HSE06 gives V_{O}⁰ in B2Ga2O7Sr (Cmcm, #63) (O-rich) an E_f of 4.46 eV.
r2SCAN predicts that a neutral O vacancy in zircon-type ScVO4 (I41/amd) (O-rich) has an E_f of 5.40 eV.
r²SCAN+rVV10 gives V_{Pb}⁰ in Pb4Se5Sn (R-3m, #166) (Pb-rich) an E_f of 1.24 eV.
r2SCAN predicts that V_{Al}⁰ in AlFeO6Sr2 (P4/mmm, #123) (Al-rich) has an E_f of 11.09 eV.
r2SCAN gives a neutral Nb vacancy in NbIrB3 (Cmcm) (Nb-rich) an E_f of 1.61 eV.
r²SCAN+rVV10 predicts that V_{Pd}⁰ in K2PdS2 (Immm, #71) (Pd-rich) has an E_f of 2.65 eV.
r2SCAN gives V_{O}⁰ in InIrO6Sc (P321, #150) (O-rich) an E_f of 2.84 eV.
r2SCAN predicts that V_{Cu}⁰ in Cu4Dy4K2S9 (C2/m, #12) (Cu-rich) has an E_f of 0.53 eV.
r²SCAN+rVV10 gives V_{Bi}⁰ in Bi10Se3 (R-3m, #166) (Bi-rich) an E_f of 0.42 eV.
r2SCAN predicts that a neutral O vacancy in Mg2V2O7 (P-1) (O-rich) has an E_f of 3.84 eV.
r2SCAN predicts that a neutral C vacancy in Ti2Al4C5 (R-3m) (C-rich) has an E_f of -0.06 eV.
r2SCAN predicts that a neutral Ir vacancy in La6Ir3Pt (R3) (Ir-rich) has an E_f of 1.69 eV.
r2SCAN gives V_{Al}⁰ in orthorhombic AlLuO3 (Al-rich) an E_f of 12.90 eV.
r2SCAN gives V_{O}⁰ in ordered Mg0.5Cd0.5O (I-42d, #122) (O-rich) an E_f of 4.00 eV.
r²SCAN+rVV10 gives V_{Sn}⁰ in CuPt2Sn4 (R-3m, #166) (Sn-rich) an E_f of 1.24 eV.
r2SCAN predicts that V_{O}⁰ in Ca5Ge3O11 (P-1, #2) (O-rich) has an E_f of 3.51 eV.